First-principles data

Crystal; System; Functional; Remark; Closest Cu···Cu contact within the cluster [Å]; Shortest adsorbate–N(surface) distance [Å]; net Bader charge of the cluster [e]; net spin magnetization of the cluster by Hirshfeld partitioning [μB]; Energy to detach the cluster from the support with its shape held frozen (positive if bound) [eV]
2-atom copper cluster adsorbed on θ-TaN(0001) whose next N sites are all filled by NH; energetically best arrangement flat on the substrate; GGA-PBEsol; an idealized termination; 2.48; 1.89; 0.90; 0.0; 2.02